Simulation summary

| Crystal | System | Method | Remark | Result |
|---|---|---|---|---|
| substrate-free Hf$_{0.5}$Zr$_{0.5}$O$_{2}$ film with a thickness of 12 cation layers, cut parallel to the (101) plane of the polar Pca21 crystal | polarization along c, alternating Hf and Zr planes, 1×2 supercell, 1 O²⁻ moved from the negative to the positive surface per 74 Å² cell | r2SCAN+rVV10 | not checked against measurements; the k-mesh can miss a band edge | EA (positive polar face) 2.78 eV |
| substrate-free ZrO$_{2}$ film with a thickness of 8 cation layers, cut parallel to the (011) plane of the polar Pca21 crystal | ε$_{biaxial}$ = -1.5%, bare slab, polar axis ∥ [001] | HSE06 on r2SCAN+rVV10 geometries | not checked against measurements; it may have no barrier to the lower form; only metastable; the k-mesh can miss a band edge | E$_{ea}$ relative to the bulk conduction-band edge (positively polarised face) 0.72 eV; EA (bulk band edge, negative polar face) 2.67 eV |